When the recoil ejection of S from the surface of monolayer MoS2 with 5.7 O per nm² added (kick along the outward normal to the S atom, which has 2 S-Mo and 1 S-S bonds to the surface and lies 4.55 Å below the highest atom, 1.40 nm² cell at 0 K, one trajectory after a recoil of 6.802 eV) is calculated with r2SCAN molecular dynamics, the rise of the S (at 8.56 fs) is 0.53 Å, the rise of the S (at 18.58 fs) is 1.06 Å, the rise of the S (at 28.56 fs) is 1.50 Å, the rise of the S (at 42.61 fs) is 2.03 Å, the rise of the S (at 58.8 fs) is 2.54 Å and the rise of the S (at 76.29 fs) is 3.02 Å.